Calculated properties

When an In atom (bonded to 6 O; 3.74 Å from the defect) at an O vacancy holding two H (charge 0; as two H on metals; the missing O was bonded to 1 In and 3 Zn; nearest metals Zn at 1.8 Å, In at 2.1 Å, Zn at 2.1 Å, Zn at 2.6 Å and Zn at 3.5 Å) in amorphous phase of In-Ga-Zn-O with 1:1:2 cation stoichiometry is calculated with r²SCAN (remark: not checked against measurements; a learned potential made the glass; with the core hole its sign may differ), the initial-state In 1s binding-energy shift (relative to its element's mean in the defect-free film) is 0.11 eV and the initial-state In 1s binding-energy shift (relative to the same atom without the defect) is 0.08 eV.